{"compound": "PON", "space_group": "Pca21", "method": "r²SCAN, static, by perturbation theory", "static SHG d_max (parallel polarizations) [pm/V]": 1.99, "static Kurtz–Perry effective NLO coefficient dKP [pm/V]": 0.95}
{"compound": "cubic CsLiMoO4", "method": "r²SCAN, static, by perturbation theory", "static SHG d_max (parallel polarizations) [pm/V]": 1.57, "static Kurtz–Perry effective NLO coefficient dKP [pm/V]": 1.15}